Calculated properties

YZr$_{2}$N$_{3}$ (110) (P4/mmm) was studied in r²SCAN, where its WF equals 1.87 eV.
Li$_{2}$MgSe$_{2}$ (R3m) (bands: hse06, direction: fastest, kelvin: 300, field: 100, length: 50) was studied in ensemble Monte Carlo (on r2SCAN's valleys corrected by HSE06), where its electron peak velocity v$_{peak}$ equals 1.44 10⁷ cm/s, its E-field to attain 90% of max. electron velocity equals 110 kV/cm, its field E$_{peak}$ of maximum electron drift velocity equals 150 kV/cm, its (v$_{peak}$ − v$_{d}$(2E_peak))/v$_{peak}$ for electrons equals 33 %, its electron drift velocity under an applied field of 100 kV/cm equals 1.22 10⁷ cm/s and its electron ⟨E⟩ at 100 kV/cm equals 0.086 eV.